Simulation summary

Task: estimate the GGA-PBEsol result for a random distribution of Ag on the Ti sublattice of TiSi₂ in Fddd (9% of Ti sites, equivalent to 2.9 per 100 total lattice sites).
Answer: density of states at the Fermi level 0.34 states/(eV atom)

Q: What does rev-vdW-DF2 give for an isolated Pd adatom on a 1T-SnS₂ monolayer (prior to any reaction with the substrate) (remark: the same calculation in r2SCAN+rVV10 missed its lab check)?
A: The binding energy against the free atom (positive if bound) is 3.41 eV.

Task: estimate the HSE result for the Al-Zr pair (AlHf–ZrHf) in m-HfO₂ (charge 0, spin 1/2, about C1 symmetry, nucleus: O with 1 Al at 1.85 Å and 2 Hf at 2.04 to 2.13 Å, 2.65 Å from the atom with the most spin) (remark: a lower, rearranged state exists).
Answer: principal ¹⁷O hyperfine value (smallest in size) -0.90 MHz, principal ¹⁷O hyperfine value (middle in size) -0.97 MHz, principal ¹⁷O hyperfine value (largest in size) -19.3 MHz and core-polarization part of the isotropic ¹⁷O hyperfine coupling 4.88 MHz

Task: estimate the HSE result for interstitial N near the interface of SiO2 on Si3N4 (1.1 Å into the amorphous SiO2 from interface 2, bonded to 1 N + 1 Si at charge +1, bonded to 3 Si at charge -3) (remark: one site in one model; the defect moves or rebonds away from this site).
Answer: net spin moment (charge state -2) 1 μB, length of the N atom's shortest bond, to Si (charge state -2) 1.684 Å, intrinsic atomic orbital (IAO) charge of the N atom (charge state -2) -1.16 e and largest Hirshfeld spin of one atom, on O (charge state -2) 0.55 μB

Q: What does rev-vdW-DF2 give for the band of the symmetric C-H stretch of CH3 bonded to Si (the lower in wavenumber of 2 such; one mode per cell) at the reacting site after the step SiMe3(NMe2) → SiMe3* + NMe2* on bare GaN(10-10) (1.0 nm² cell) (remark: not checked against measurements; the product may have lower forms)?
A: The infrared intensity (per cell, field normal to the surface) is 8.9 km/mol.

Q: What does r²SCAN+rVV10//rev-vdW-DF2 give for *CH₃OH → *CH₃O + *H on CH₂CHCH₂*-precovered Ir(111), 2.9 CH₂CHCH₂* nm⁻² (simulation cell of 1.03 nm² in the surface plane) (remark: not checked against measurements)?
A: The reaction energy (each species adsorbed separately) is -0.25 eV.

Task: estimate the r²SCAN with HSE06 band edges result for Se on S's site in zinc-blende ZnS in F-43m (with the pure elements as reservoirs) (remark: not checked against measurements).
Answer: formation energy with Fermi level in mid gap 0.34 eV and most stable charge with Fermi level in mid gap 0.00 e

Task: estimate the LC-ωPBE-D3(BJ)/SMD//B3LYP-D4 result for H₃PO₄-facilitated water attack on cluster-modeled SiCN (Si(OH)₃-N(CH₃)₂) with Si-N bond rupture in an aqueous medium (associative attack at 1 molar etchant, with 3 more water molecules included explicitly) (remark: this method missed its lab check; ωB97M-V's Si-N barriers are far below those from measured etch rates).
Answer: Gibbs energy barrier at 25 °C (largest rise from the reactants or any minimum reached first) 23.4 kJ/mol and log10 of the Eyring rate per bond in s⁻¹ (25 °C, 1 mol/L of etchant) 8.7

Q: What does r²SCAN + Landauer transport give for Ru at the Σ17 (410)[001] symmetric-tilt GB of fcc Cu (substitutional at Cu site, 3.79 solute atoms/nm²) (remark: this method missed its lab check on pure metals' clean boundaries; what a magnetic solute adds depends strongly on the functional; the functionals differ on the solute's moment; may not be converged)?
A: The specific resistance of one spin channel alone (spin up) is 0.519 fΩ m² and the specific resistance of one spin channel alone (spin down) is 1.39 fΩ m².

Task: estimate the r²SCAN+rVV10//rev-vdW-DF2 result for the reaction Si2H6* → 2 SiH3* on Si-terminated MnP-type RhSi(011) (axes b < a < c) precovered with 4.4 PF3 per nm² (simulation cell of 1.58 nm² in the surface plane) (remark: not checked against measurements; an adsorbed state may be short-lived).
Answer: reaction energy (each species adsorbed separately) -1.00 eV

Q: What does r²SCAN on HSE06 geometries give for the Si-Si pair (SiHf–SiHf) in zircon-type HfSiO₄ (charge -1, spin 1/2, about C1 symmetry, nucleus: Hf with 8 O at 2.06 to 2.31 Å, 3.19 Å from the atom with the most spin) (remark: this charge is never the stable one; the isotropic part lacks core polarization)?
A: The isotropic ¹⁷⁷Hf hyperfine coupling a is 1.23 MHz and the axial ¹⁷⁷Hf hyperfine coupling b (A∥ = a + 2b) is 0.16 MHz.

Q: What does LAK on r²SCAN geometries give for an O atom (bonded to 3 Ga; 2.66 Å from the defect) at an O vacancy holding two H (charge +2; as one H on metal and a hydroxyl; the missing O was bonded to 2 Ga and 1 Zn; nearest metals Ga at 1.8 Å, Ga at 2.1 Å, Zn at 2.5 Å, Ga at 2.9 Å and Ga at 3.1 Å) in amorphous Ga-Zn-O with Ga:Zn = 5:1 (remark: such values missed their lab check; a learned potential made the glass)?
A: The quadrupole coupling C_Q of ¹⁷O is 4.97 MHz.

Task: estimate the transition-state theory on rev-vdW-DF2//r²SCAN+rVV10 result for the reaction O-H* + GaMe3 → O-GaMe2* + CH4 (first ligand exchange) on hydroxylated wurtzite-structure ZnO(10-10) slab with 3.0 on-top OH, 3.0 bridging OH and 3.0 H₂O per nm² (1.34 nm² slab cell) (remark: r2SCAN+rVV10 missed its lab check on barriers).
Answer: log10 of the rate constant of crossing the barrier in s⁻¹ (from the adsorbed state, 300 °C) 8.3 and log10 of the rate constant of crossing the barrier in s⁻¹ (from the adsorbed state, 400 °C) 9.0

Q: What does r²SCAN give for an O atom (bonded to 3 In and 1 Ga; 3.27 Å from the defect) at an O vacancy holding one H (charge +1; as H on metal; the missing O was bonded to 4 In; nearest metals In at 2.0 Å, In at 2.2 Å, In at 2.4 Å, In at 2.6 Å and In at 3.3 Å) in amorphous In-Ga-O with In:Ga = 3:1 (remark: not checked against measurements; a learned potential made the glass; without the cell's charged background, about 0.2 eV higher per unit of positive charge; with the core hole its sign may differ)?
A: The initial-state O 1s binding-energy shift (relative to its element's mean in the defect-free film) is 0.99 eV and the initial-state O 1s binding-energy shift (relative to the same atom without the defect) is 0.15 eV.

Q: What does r²SCAN on r²SCAN+rVV10 geometries give for a surface Ru atom (bonded to 9 Ru, and to C of the adsorbate; level with the adsorbate-free surface's top heavy atom; one of 2 alike) beside intact adsorbed CoCp2 on pristine Ru(0001) (coverage 0.99 × 10¹⁴ cm⁻²) (remark: may be in another magnetic state)?
A: The Bader charge of Ru (ground state) is 0.04 e and the Bader charge of Ru (with the core hole, counting its charge) is -0.23 e.

Q: What does transition-state theory with Eckart tunneling on ωB97M-V//ωB97X-D3(BJ) give for the gas-phase conversion of SiHCl₃ to SiCl₃SCH₃ via protonolysis by CH₃SH with release of H₂ (remark: this method missed its lab check on rates)?
A: The log10 of the reaction probability per collision (100 °C, high-pressure limit) is -30.3, the log10 of the reaction probability per collision (200 °C, high-pressure limit) is -25.2, the log10 of the reaction probability per collision (300 °C, high-pressure limit) is -21.7 and the log10 of the reaction probability per collision (400 °C, high-pressure limit) is -19.2.

Q: What does CCSD(T)//ωB97X-D3(BJ) give for the exchange reaction Ta(CH₃)₂I₃(g) + Al(CH₃)₃(g) → Ta(CH₃)₃I₂(g) + Al(CH₃)₂I(g) (remark: not checked against measurements)?
A: The reaction enthalpy at 298 K is -15.2 kJ/mol.

Task: estimate the rev-vdW-DF2 result for MoCl₄ on the (321) surface of molybdenum precovered with 5.4 silicon atoms per nm² (simulation cell of 1.11 nm² in the surface plane) (remark: this method missed its lab check on clean surfaces; it may split as it lands; an adsorbed state may be short-lived).
Answer: change in adsorption energy from the clean surface (positive if weaker) 2.15 eV

Q: What does r²SCAN ΔSCF on r²SCAN+rVV10 geometries give for a C atom (in C2H6N; bonded to 3 H and N; one of 2 alike) of the adsorbed product of the step SiMe3(NMe2) → SiMe3* + NMe2* on low-quartz SiO₂(0001), bare, siloxane-terminated (coverage 0.70 × 10¹⁴ cm⁻²) (remark: not checked against measurements; the product may have lower forms)?
A: The core-level C 1s binding-energy shift (relative to C bonded to 3 H and N in gaseous SiMe3(NMe2)) is -0.09 eV, the initial-state part of the C 1s shift (relative to C bonded to 3 H and N in gaseous SiMe3(NMe2)) is 0.73 eV and the final-state (screening) part of the C 1s shift (relative to C bonded to 3 H and N in gaseous SiMe3(NMe2)) is -0.82 eV.

Q: What does ωB97M-V/C-PCM//B3LYP-D4 give for H₃PO₄/H₃O⁺ etching of the Si–O bond of Si(OH)₂–O in the cyclic cluster Si(OH)₂O(SiH₂O)₂ modelling strained SiO₂, in aqueous solution (associative route in 1 M pre-associated etchant with 3 extra explicit solvent waters, an alternative to the lowest-lying route located) (remark: this method missed its lab check)?
A: The Gibbs energy barrier at 25 °C (largest rise from the reactants or any minimum reached first) is 77.1 kJ/mol.

Task: estimate the PBE0-D3(BJ)/SMD//B3LYP-D4 result for the cleavage of the Ge–O bond by H₃PO₄ in water for the Ge(OH)₃-OGe(OH)₃ cluster model of GeO₂ (1 further explicit water, etchant at 1 mol/L, associative path) (remark: this method missed its lab check).
Answer: Gibbs energy of the product complex relative to the separated reactants (25 °C) -0.3 kJ/mol

Task: estimate the harmonic transition-state theory on RPBE//rev-vdW-DF2 result for CH₃CH(CH₃)CH(CH₃)CH₃(a) → CH₃CH(CH₃)C(CH₃)CH₃(a) + H(a) on RuAl(110)-Al/Ru (remark: the reactant is unbound in this method, so this means little).
Answer: log10 of the forward rate constant in s⁻¹ (200 °C) 0.4, log10 of the forward rate constant in s⁻¹ (300 °C) 2.5 and log10 of the forward rate constant in s⁻¹ (400 °C) 4.0

Q: What does HSE06-D3(BJ) on r²SCAN+rVV10 geometries give for a bilayer of SnSSe (Se-Sn-S from the bottom) on ZrSe₂ in AbC CaB stacking (stacking listed bottom to top, anions in uppercase, layers strained to a common in-plane lattice constant) (remark: not checked against measurements)?
A: The electrostatic potential step (vacuum above minus below) is -231.6 mV.

Task: estimate the PBE0-D3(BJ)//ωB97X-D3(BJ) result for an intermediate of the gas-phase protolysis RuCp2 + PH3 → Ru(PH2)Cp + CpH (singlet, whose only reacting bonds are the old Ru-C and the new Ru-P, off the path) (remark: not checked against measurements).
Answer: enthalpy at 298 K relative to the separated reactants 137.1 kJ/mol

Q: What does r²SCAN give for an In atom (bonded to 5 O; 3.81 Å from the defect) at an O vacancy with one H 2.3 Å away (charge -1; as H on metal; the missing O was bonded to 1 In and 3 Zn; the metals nearest to the vacant site are In at 1.5 Å, Zn at 1.7 Å, Zn at 1.9 Å, Zn at 2.4 Å and Zn at 3.4 Å) in amorphous In-Zn-O with In:Zn = 1:1 (remark: not checked against measurements; a learned potential made the glass; it may ionize in a larger cell; metals trap two of the electrons, and in HSE06 such forms are almost never as stable as charge +1; without the cell's charged background, about 0.2 eV higher per unit of positive charge; with the core hole its sign may differ)?
A: The initial-state In 1s binding-energy shift (relative to its element's mean in the defect-free film) is -0.14 eV and the initial-state In 1s binding-energy shift (relative to the same atom without the defect) is 0.06 eV.

Task: estimate the HSE result for MoS₂ (2H, freestanding monolayer, 2% biaxial compression) with Ta in place of one Mo atom (remark: depends on the cell's size; such values missed their lab check).
Answer: transition level above valence band (+1/0) -0.23 eV, transition level below conduction band (+1/0) 2.73 eV and transition level relative to the vacuum level (+1/0) -6.51 eV

Task: estimate the HSE result for the Ca-Fe pair (CaGa–FeGa) in beta-Ga₂O₃ (charge -1, spin 5/2, on the Ga site with 6 O at a mean 2.00 Å and the Ga site with 6 O at a mean 2.00 Å, about C1 symmetry, nucleus: O with 1 Ga at 1.80 Å, 1 Fe at 1.88 Å and 1 Ca at 2.21 Å, 1.88 Å from the atom with the most spin).
Answer: principal ¹⁷O hyperfine value (smallest in size) -12.1 MHz, principal ¹⁷O hyperfine value (middle in size) -15.0 MHz, principal ¹⁷O hyperfine value (largest in size) -19.4 MHz and core-polarization part of the isotropic ¹⁷O hyperfine coupling 5.02 MHz

Task: estimate the GGA-PBEsol result for chromium impurity at the CSL Σ5 (210)[001] symmetric tilt boundary in fcc rhodium (areal solute density 1/0.81 nm⁻²) (remark: only its sign in r2SCAN was checked against measurements).
Answer: Rice-Wang change in the work of separation per solute atom (negative if embrittling) (solute left where the cleavage finds it) 0.64 eV

Q: What does HSE give for the W-vacancy pair (WIn–VIn) in bixbyite In₂O₃ in Ia-3 (charge +1, spin 1/2, on the In site with 6 O at a mean 2.18 Å and the In site with 6 O at a mean 2.19 Å, about C1 symmetry, nucleus: In with 6 O at 2.11 to 2.22 Å, 2.16 Å from the atom with the most spin) (remark: this charge is never the stable one; the isotropic part lacks core polarization)?
A: The isotropic ¹¹⁵In hyperfine coupling a is -124 MHz and the axial ¹¹⁵In hyperfine coupling b (A∥ = a + 2b) is -2.00 MHz.

Q: What does harmonic transition-state theory on RPBE//rev-vdW-DF2 give for Pt(C₂H₅)F₅(ads) → Pt(C₂H₄)F₅(ads) + H(ads) on the Pt(111) surface (remark: further bonds break past the saddle)?
A: The log10 of the forward rate constant in s⁻¹ (200 °C) is -1.0, the log10 of the forward rate constant in s⁻¹ (300 °C) is 1.3, the log10 of the forward rate constant in s⁻¹ (400 °C) is 3.0 and the log10 of the backward rate constant in s⁻¹ (300 °C, per site at unit coverages) is 3.8.

Q: What does GGA-PBEsol give for Al-doped ferroelectric ZrO₂ (Pca21, 6.25% cation substitution, 1.56% of O sites vacant for charge compensation) with dopants filling adjacent (001) cation planes one after another (Zr₃₀Al₂O₆₃ periodic cell, no epitaxial constraint, relaxed lattice) (remark: not checked against measurements)?
A: The Hill bulk modulus is 195 GPa and the Hill shear modulus is 93 GPa.

Task: estimate the HSE result for an interstitial Pt atom (Ptᵢ) in 1T-HfS₂ in P-3m1 (remark: a lower state may be missing; spin-orbit coupling matters here, and is left out; less sure for a partly filled d or f shell; this method missed its lab check).
Answer: transition level above valence band (+2/0) 0.71 eV and transition level below conduction band (+2/0) 1.16 eV